r²SCAN shifted to the HSE06 gap gives RuPSe (P21/c, monoclinic) a RI (long-wavelength limit) of 4.06, an ε∞ of 16.4, a 589 nm refractive index of 4.50, a long-wavelength Δn of 0.099, a refractive-index anisotropy at 589 nm of 1.150 and a direct-transition absorption onset at α = 1 × 10⁴ cm⁻¹ of 1.56 eV.
r²SCAN+rVV10 shifted to the HSE06 gap predicts that C4H6AgN3O3S (P-1) has a RI (long-wavelength limit) of 1.79, an ε∞ of 3.20, a 589 nm refractive index of 1.82, a long-wavelength Δn of 0.316, a refractive-index anisotropy at 589 nm of 0.343 and an Abbe number of 32.
r²SCAN+rVV10 shifted to the HSE06 gap gives Cs2RaI4 (C2/m, monoclinic) a RI (long-wavelength limit) of 1.82, an ε∞ of 3.30, a 589 nm refractive index of 1.86, a long-wavelength Δn of 0.024, a refractive-index anisotropy at 589 nm of 0.025 and an Abbe number of 25.
r²SCAN+rVV10 shifted to the HSE06 gap gives BaSrMgTe3 (Pnma, orthorhombic) a RI (long-wavelength limit) of 2.44, an ε∞ of 5.94, a 589 nm refractive index of 2.63, a long-wavelength Δn of 0.007, a refractive-index anisotropy at 589 nm of 0.015 and a direct-transition absorption onset at α = 1 × 10⁴ cm⁻¹ of 2.68 eV.
r²SCAN+rVV10 shifted to the HSE06 gap gives Cs3Ce2AcTe6 (C2/m, monoclinic) a RI (long-wavelength limit) of 2.20, an ε∞ of 4.84, a 589 nm refractive index of 2.31, a long-wavelength Δn of 0.083, a refractive-index anisotropy at 589 nm of 0.110 and a direct-transition absorption onset at α = 1 × 10⁴ cm⁻¹ of 3.62 eV.
r²SCAN+U shifted to the HSE06 gap gives Li3Co4O8 (R-3m, rhombohedral) a RI (long-wavelength limit) of 2.36, an ε∞ of 5.58, a 589 nm refractive index of 2.52, a long-wavelength Δn of 0.310, a refractive-index anisotropy at 589 nm of 0.368 and an Abbe number of 9.4.
r²SCAN+rVV10 shifted to the HSE06 gap gives InIrF6 (C2/m, monoclinic) a RI (long-wavelength limit) of 1.67, an ε∞ of 2.78, a 589 nm refractive index of 1.69, a long-wavelength Δn of 0.145, a refractive-index anisotropy at 589 nm of 0.166 and an Abbe number of 35.
r²SCAN shifted to the HSE06 gap predicts that ScOsH5 (Cmcm) has a RI (long-wavelength limit) of 3.00, an ε∞ of 9.02, a 589 nm refractive index of 3.48, a long-wavelength Δn of 0.257, a refractive-index anisotropy at 589 nm of 0.742 and a direct-transition absorption onset at α = 1 × 10⁴ cm⁻¹ of 2.31 eV.
r²SCAN+U shifted to the HSE06 gap predicts that PrCoIrO6 (P312, trigonal) has a RI (long-wavelength limit) of 2.60, an ε∞ of 6.75, a 589 nm refractive index of 3.17, a long-wavelength Δn of 0.117, a refractive-index anisotropy at 589 nm of 0.319 and a direct-transition absorption onset at α = 1 × 10⁴ cm⁻¹ of 1.92 eV.
r²SCAN+rVV10 shifted to the HSE06 gap gives Tl2CeGeS4 (P2/m) a RI (long-wavelength limit) of 3.21, an ε∞ of 10.3, a 589 nm refractive index of 3.39, a long-wavelength Δn of 0.166, a refractive-index anisotropy at 589 nm of 0.195 and a direct-transition absorption onset at α = 1 × 10⁴ cm⁻¹ of 1.19 eV.
r²SCAN shifted to the HSE06 gap predicts that LiCa2NSe (P4/mmm, tetragonal) has a RI (long-wavelength limit) of 2.32, an ε∞ of 5.36, a 589 nm refractive index of 2.49, a long-wavelength Δn of 0.170, a refractive-index anisotropy at 589 nm of 0.240 and a direct-transition absorption onset at α = 1 × 10⁴ cm⁻¹ of 1.92 eV.
r²SCAN+rVV10 shifted to the HSE06 gap predicts that SnSbF5 (Pbcm, orthorhombic) has a RI (long-wavelength limit) of 1.78, an ε∞ of 3.18, a 589 nm refractive index of 1.82, a long-wavelength Δn of 0.058, a refractive-index anisotropy at 589 nm of 0.066 and an Abbe number of 28.
r²SCAN+rVV10 shifted to the HSE06 gap gives Cs2Se2O5 (Cm, monoclinic) a RI (long-wavelength limit) of 1.76, an ε∞ of 3.10, a 589 nm refractive index of 1.79, a long-wavelength Δn of 0.139, a refractive-index anisotropy at 589 nm of 0.148 and an Abbe number of 35.
r²SCAN+rVV10 shifted to the HSE06 gap predicts that KCu2OsBr8 (P-1, triclinic) has a RI (long-wavelength limit) of 2.72, an ε∞ of 7.40, a 589 nm refractive index of 1.88, a long-wavelength Δn of 1.223, a refractive-index anisotropy at 589 nm of 0.816 and a direct-transition absorption onset at α = 1 × 10⁴ cm⁻¹ of 0.89 eV.
r²SCAN shifted to the HSE06 gap predicts that scandium carbodiimide (C2/m, monoclinic) has a RI (long-wavelength limit) of 2.26, an ε∞ of 5.13, a 589 nm refractive index of 2.37, a long-wavelength Δn of 0.930, a refractive-index anisotropy at 589 nm of 1.069 and an Abbe number of 15.
r²SCAN+rVV10 shifted to the HSE06 gap gives Rb2Mn3Se4 (Ibam, orthorhombic) a RI (long-wavelength limit) of 2.18, an ε∞ of 4.74, a 589 nm refractive index of 2.29, a long-wavelength Δn of 0.063, a refractive-index anisotropy at 589 nm of 0.078 and an Abbe number of 14.
r²SCAN+rVV10 shifted to the HSE06 gap gives Sr3CaSb2S (Immm, orthorhombic) a RI (long-wavelength limit) of 2.79, an ε∞ of 7.81, a 589 nm refractive index of 3.54, a long-wavelength Δn of 0.155, a refractive-index anisotropy at 589 nm of 0.412 and a direct-transition absorption onset at α = 1 × 10⁴ cm⁻¹ of 1.75 eV.
r²SCAN+rVV10 shifted to the HSE06 gap predicts that C8H16Cl2O2Pt (C2/c, monoclinic) has a RI (long-wavelength limit) of 1.72, an ε∞ of 2.97, a 589 nm refractive index of 1.76, a long-wavelength Δn of 0.112, a refractive-index anisotropy at 589 nm of 0.128 and an Abbe number of 32.
r²SCAN shifted to the HSE06 gap predicts that NaTbGeO4 (Pnma, orthorhombic) has a RI (long-wavelength limit) of 1.72, an ε∞ of 2.97, a 589 nm refractive index of 1.75, a long-wavelength Δn of 0.028, a refractive-index anisotropy at 589 nm of 0.029 and an Abbe number of 50.
r²SCAN+U shifted to the HSE06 gap gives Li2Fe4O3F8 (P-1) a RI (long-wavelength limit) of 1.73, an ε∞ of 3.00, a 589 nm refractive index of 1.78, a long-wavelength Δn of 0.154, a refractive-index anisotropy at 589 nm of 0.185 and an Abbe number of 19.
r²SCAN+rVV10 shifted to the HSE06 gap predicts that RbAgCdSe2 (Cmme, orthorhombic) has a RI (long-wavelength limit) of 2.33, an ε∞ of 5.43, a 589 nm refractive index of 2.49, a long-wavelength Δn of 0.068, a refractive-index anisotropy at 589 nm of 0.113 and a direct-transition absorption onset at α = 1 × 10⁴ cm⁻¹ of 2.98 eV.
r²SCAN+rVV10 shifted to the HSE06 gap predicts that NaTlPuBr6 (P-31c, trigonal) has a RI (long-wavelength limit) of 1.99, an ε∞ of 3.95, a 589 nm refractive index of 1.94, a long-wavelength Δn of 0.048, a refractive-index anisotropy at 589 nm of 0.086 and a direct-transition absorption onset at α = 1 × 10⁴ cm⁻¹ of 1.48 eV.
r²SCAN shifted to the HSE06 gap predicts that melilite-type Ba2ZnGe2OS6 has a RI (long-wavelength limit) of 2.11, an ε∞ of 4.45, a 589 nm refractive index of 2.18, a long-wavelength Δn of 0.082, a refractive-index anisotropy at 589 nm of 0.091 and an Abbe number of 21.
r²SCAN shifted to the HSE06 gap predicts that thulium(III) sulfide (P21/m, monoclinic) has a RI (long-wavelength limit) of 2.50, an ε∞ of 6.25, a 589 nm refractive index of 2.66, a long-wavelength Δn of 0.027, a refractive-index anisotropy at 589 nm of 0.036 and a direct-transition absorption onset at α = 1 × 10⁴ cm⁻¹ of 2.60 eV.